Simulation summary

Compound & Symmetry & Theory & Result \\
\hline
Li2Hf(BO3)2 & P-3, #147 & r2SCAN+rVV10 & absolute value of the nuclear quadrupole coupling constant of hafnium 626 MHz; highest Hf NQR frequency 134 MHz; electric field gradient (EFG) Vzz at boron nuclei 2.69 ×10²¹ V/m²; EFG asymmetry parameter η at the B site 0.00; absolute value of the nuclear quadrupole coupling constant of boron 2.64 MHz; highest B NQR frequency 1.32 MHz \\
NbVF6 & P-1 & r2SCAN+U & absolute value of the nuclear quadrupole coupling constant of vanadium 1.54 MHz; highest V NQR frequency 0.321 MHz \\